Calculated properties

At the r²SCAN+SOC level, CaPdF4 (I4/mcm, #140) (remark: The undoped crystal's own electrons and holes change the coefficient by 10 μV/K or more up to 10¹⁹ per cm³ at 900 K, and the second set's often at heavier doping and lower temperature too. Those values, of which some even have their sign reversed, hang on the gap, and on giving electrons and holes the same relaxation time. r2SCAN usually makes a gap too narrow. HSE06 gives these bands a gap of 3.42 eV; The holes are so heavy that they may hop rather than move in bands, which the calculation assumes) shows a 900 K conductivity-to-relaxation-time ratio (undoped) of 0.0026 ×10¹⁸ per Ω m s.